In2ScYN4 [C2/m, No. 12], under biaxial strain of +2.4% in the (001) plane, other dimensions fixed | r2SCAN+rVV10 | energy relative to the unstrained cell: 18.85 meV/atom | mean in-plane stress, positive in tension: 9.315 GPa
Al3GaZn2O8 [R-3m, No. 166], +2.4% equibiaxial strain in (0001) | PET-MAD-S 1.6 (machine-learned potential) | energy relative to the unstrained cell: 13.48 meV/atom | mean in-plane stress, positive in tension: 9.040 GPa
carborundum [I212121, No. 24], -0.5% equibiaxial strain in (001) | vdW-DF3-opt2 | energy relative to the unstrained cell: 0.581 meV/atom | mean in-plane stress, positive in tension: -1.556 GPa
Ga2In2As3Sb [P3m1, No. 156], +1% equibiaxial strain in (0001) | PBEsol | energy relative to the unstrained cell: 1.927 meV/atom | mean in-plane stress, positive in tension: 1.122 GPa
WSSe [P-6m2, No. 187], +3.6% [1-100]/[0001] shear strain | rVV10 | energy relative to the unstrained cell: 1.130 meV/atom | shear stress: 0.477 GPa
InIrZrMg [F-43m, No. 216], under uniaxial strain of +3% in the [110] direction, other dimensions fixed | MS2 | energy relative to the unstrained cell: 11.33 meV/atom | uniaxial stress, positive in tension: 6.631 GPa
B-ditantalum pentoxide, -1.5% equibiaxial strain in (001) | r2SCAN+SOC | energy relative to the unstrained cell: 5.044 meV/atom | mean in-plane stress, positive in tension: -4.569 GPa
In3PtLa [I4mm, No. 107], under biaxial strain of +2% in the (001) plane, other dimensions fixed | PET-OMAD-S (machine-learned potential) (remark: doubtful: it relaxed to a cell whose proportions differ from the given one's by over 8%) | energy relative to the unstrained cell: 8.861 meV/atom | mean in-plane stress, positive in tension: 2.795 GPa
molybdenum dinitride [P-6m2, No. 187], +2.25% equibiaxial strain in (0001) | MACE-MPA-0+D3(BJ) (machine-learned potential) | energy relative to the unstrained cell: 11.30 meV/atom | mean in-plane stress, positive in tension: 7.427 GPa
TlLi2AsI6 [R-3, No. 148], under uniaxial strain of +2% in the [0001] direction, other dimensions fixed | WC | energy relative to the unstrained cell: 0.635 meV/atom | uniaxial stress, positive in tension: 0.300 GPa
AlGaScN3 [P3m1, No. 156], +0.75% equibiaxial strain in (0001) | PBEsol | energy relative to the unstrained cell: 1.697 meV/atom | mean in-plane stress, positive in tension: 4.126 GPa
Rb2TeS2 [Cmc21], +1% biaxial strain in the (001) plane | PBEsol | energy relative to the unstrained cell: 0.826 meV/atom | mean in-plane stress, positive in tension: 0.422 GPa
ordered Ga0.75Al0.25N [Amm2, No. 38], [001] axis strained uniaxially by +3% | PET-OMat-S (machine-learned potential) | energy relative to the unstrained cell: 5.892 meV/atom | uniaxial stress, positive in tension: 5.694 GPa
ordered Mg0.75Zn0.25Se [Amm2, No. 38], under biaxial strain of +2% in the (010) plane, other dimensions fixed | PBEsol | energy relative to the unstrained cell: 7.032 meV/atom | mean in-plane stress, positive in tension: 2.053 GPa
RhAg2CsF6 [R-3, No. 148], [11-20] axis strained uniaxially by -0.8% | r2SCAN+rVV10+SOC | energy relative to the unstrained cell: 0.081 meV/atom | uniaxial stress, positive in tension: -0.202 GPa
Al5InAs3P3 [P3m1, No. 156], -3% equibiaxial strain in (0001) | PBEsol | energy relative to the unstrained cell: 21.44 meV/atom | mean in-plane stress, positive in tension: -5.302 GPa
ZrHfS3Se [Pm, No. 6], [001] axis strained uniaxially by -2% | r2SCAN+D3(BJ) | energy relative to the unstrained cell: 3.902 meV/atom | uniaxial stress, positive in tension: -2.694 GPa
B2Al4AsSb5 [P3m1, No. 156], +4.5% [0001]/[1-100] shear strain | BLYP | energy relative to the unstrained cell: 5.330 meV/atom | shear stress: 1.412 GPa
Al2BP2As [I-4m2], -2.4% biaxial strain in the (001) plane, other dimensions held | LDA | energy relative to the unstrained cell: 15.23 meV/atom | mean in-plane stress, positive in tension: -5.899 GPa
TlPbRbBr6 [P312, No. 149], +1.5% equibiaxial strain in (11-20) | PBEsol | energy relative to the unstrained cell: 0.484 meV/atom | mean in-plane stress, positive in tension: 0.132 GPa
Pb3Sn3S2Se4 [C2, No. 5], -0.5% equibiaxial strain in (010) | r2SCAN | energy relative to the unstrained cell: 0.417 meV/atom | mean in-plane stress, positive in tension: -0.484 GPa
Zn2CdTe3 [Cc, No. 9], -0.75% equibiaxial strain in (001) | r2SCAN | energy relative to the unstrained cell: 1.010 meV/atom | mean in-plane stress, positive in tension: -0.715 GPa
stannite SnCdCu2Te4, under uniaxial strain of +2.25% in the [100] direction, other dimensions fixed | PET-MAD-S 1.6 (machine-learned potential) | energy relative to the unstrained cell: 2.793 meV/atom | uniaxial stress, positive in tension: 1.321 GPa
BaSrAg4Ge2Si2 [Amm2], +3% biaxial strain in the (001) plane | HSE06 (remark: doubtful) | energy relative to the unstrained cell: 11.89 meV/atom
Cu2AgI4 [P-42m, No. 111], -1.2% equibiaxial strain in (001) | GFN1-xTB (tight binding) | energy relative to the unstrained cell: 0.802 meV/atom | mean in-plane stress, positive in tension: -0.354 GPa
Mg4CdS4Se [I-4m2, No. 119], -4.5% equibiaxial strain in (110) | PBEsol | energy relative to the unstrained cell: 16.13 meV/atom | mean in-plane stress, positive in tension: -2.572 GPa
tausonite (strontium titanium trioxide), +2.25% [110]/[001] shear strain | SCAN+rVV10 | energy relative to the unstrained cell: 2.411 meV/atom | shear stress: 2.817 GPa
V2YLaO8 [I-4, No. 82], -2% equibiaxial strain in (100) | r2SCAN | energy relative to the unstrained cell: 6.224 meV/atom | mean in-plane stress, positive in tension: -4.006 GPa
CdGaAsS [R3m], +1% biaxial strain in the (0001) plane | PET-OMAD-S+D3(BJ) (machine-learned potential) | energy relative to the unstrained cell: 1.724 meV/atom | mean in-plane stress, positive in tension: 1.197 GPa
Ga2AlP3 [P3m1], +2% biaxial strain in the (0001) plane | PBEsol | energy relative to the unstrained cell: 8.961 meV/atom | mean in-plane stress, positive in tension: 3.614 GPa
ordered Cd0.25Hg0.75Te [Amm2, No. 38], +1.8% [001]/[100] shear strain | HSE12 (remark: doubtful: the result may have an error that comes from the set-up or the analysis) | energy relative to the unstrained cell: 1.214 meV/atom | shear stress: 0.542 GPa
Zn4CdSeTe4 [R3m, No. 160], -1.2% equibiaxial strain in (10-10) | Stillinger-Weber (force field) | energy relative to the unstrained cell: 2.245 meV/atom | mean in-plane stress, positive in tension: -1.080 GPa